Calculated properties

1. PdRhSe₃ [R-3]: r²SCAN nearest neighbours (Rh–Se) 2.48 Å, nearest neighbours (Pd–Se) 2.54 Å
2. Cs4US4 [I-42m]: HSE calculated band gap 2.95 eV
3. K₂NiPt₃O₆ [R-3m]: r2SCAN+U magnetisation 0.24 T, spin polarisation at Fermi level -98 %
4. RuRhPt₄ [P4/mmm]: r²SCAN volume 14.8 Å³ per atom
5. Ir₂PtGe₄ [C2/m]: r²SCAN reflectance (450 nm) 45 %, reflectance (550 nm) 48 %, reflectance (633 nm) 48 %, reflectance (650 nm) 48 %
6. CoNiPt₄ [P4/mmm]: r²SCAN permittivity at 633 nm (ε1) -16, permittivity at 633 nm (ε2) 25
7. KPu₂F₈ [C2/m]: r2SCAN+U nearest neighbours (Pu–F) 2.30 Å, nearest neighbours (K–F) 2.76 Å
8. Cu₂ZnGeTeS₃ [Cm]: r²SCAN electron density of states mass 0.17 m_e, effective density of conduction states at 300 K 1.7e+18 per cm³, distance to the next conduction band 1.26 eV, hole mass 0.59 m_e, hole density of states mass 1.3 m_e, effective density of valence states at 300 K 3.7e+19 per cm³
9. CaCu2Au4 [I4/mmm]: r²SCAN elastic constant (C11) 139 GPa, elastic constant (C12) 109 GPa, elastic constant (C13) 81.5 GPa, elastic constant (C33) 205 GPa, elastic constant (C44) 15.4 GPa, elastic constant (C66) 30.0 GPa
10. Ag₄PdF₇ [P1]: r²SCAN elastic constant (C44) 14.1 GPa, elastic constant (C55) 10.2 GPa, elastic constant (C66) 12.8 GPa, elastic constant (C14) 2.3 GPa, elastic constant (C15) 2.3 GPa, elastic constant (C16) 4.7 GPa
11. CsHg₅Br₁₁ [C2/m]: r2SCAN+rVV10 electrons per atom (filled shells, Cs 5p) 6.0, band centre from the valence band top (filled shells, Cs 5p) -6.40 eV, electrons per atom (filled shells, Hg 5d) 9.9, band centre from the valence band top (filled shells, Hg 5d) -5.60 eV, electrons per atom (filled shells, Br 4p) 5.5, band centre from the valence band top (filled shells, Br 4p) -1.37 eV
12. CH5MnO4P [Pnma]: r2SCAN+rVV10 (remark: elastically unstable) elastic constant (C44) -6.1 GPa, elastic constant (C55) 6.9 GPa, elastic constant (C66) 5.2 GPa
13. Zr₃ZnC [Cmcm]: r²SCAN field gradient Vzz (Zn) 5.27 ×10²¹ V/m², field gradient's asymmetry (Zn) 0.75, quadrupole coupling size (Zn) 15.5 MHz, highest NQR line (Zn) 4.28 MHz, field gradient Vzz (C) 0.24 ×10²¹ V/m², field gradient's asymmetry (C) 0.60
14. Tl₂BaP₄O₁₂ [I-4]: r²SCAN energy above hull 0.0 meV/atom, cohesive energy 5.18 eV/atom, density 4.57 g/cm³, formation energy with spin-orbit coupling -2.324 eV/atom
15. Ta₃SBr₄Cl₃ [P3m1]: r2SCAN+rVV10 volume 23.8 Å³ per atom
16. NbRhGa₂ [P4/mmm]: r²SCAN interband ε2 (0.5 eV) 31, interband ε2 (0.75 eV) 38, interband ε2 (1 eV) 39, interband ε2 (1.25 eV) 35, interband ε2 (1.5 eV) 25, interband ε2 (2 eV) 18